Task: estimate the HSE06 hybrid DFT result for Se on O's site in HfSiO4 (space group I41/amd).
Answer: distance from the Se atom to its nearest neighbour, Si (charge +1) 2.15 Å, displacement of the Se atom from the lattice site (charge +1) 0.44 Å, distance from the Se atom to its nearest neighbour, Si (charge 0) 2.08 Å, displacement of the Se atom from the lattice site (charge 0) 0.45 Å, distance from the Se atom to its nearest neighbour, Si (charge -2) 2.41 Å and displacement of the Se atom from the lattice site (charge -2) 0.31 Å